formula & system & method & remark & C_Q(⁷¹Ga) [MHz] \\
\hline
amorphous InGaZnO4 & Ga atom (bonded to 5 O; 2.92 Å from the defect) at interstitial H (charge -1; as a hydroxyl; nearest metals Ga at 2.4 Å, Zn at 2.7 Å, In at 2.7 Å, Ga at 2.9 Å and Ga at 3.0 Å) & LAK on r²SCAN geometries & such values missed their lab check; a learned potential made the glass; metals trap two of the electrons, and in HSE06 such forms are almost never as stable as charge +1; includes a lasting rearrangement of the glass & 14.3 \\